Simulation summary

tetragonal diplatinum silicide, Mg-for-Si substitution, substituted fraction x = 1/8
functional: r²SCAN+SOC
ΔE_sub: 0.46 eV

cubic Cu₃AsS₄ (No. 215), Ag-for-Cu substitution, substituted fraction x = 1/12
functional: DFT (PBEsol)
ΔE_sub: 0.63 eV

SnHg3S4 (I-42m), In substituting for Sn, 1 in 4
functional: DFT (r2SCAN)
ΔE_sub: -0.82 eV

Ti2SnN (P63/mmc), As substituting for Sn, 1 in 8
functional: OFR2
remark: doubtful: it includes the strain energy of another functional's geometry
ΔE_sub: -0.26 eV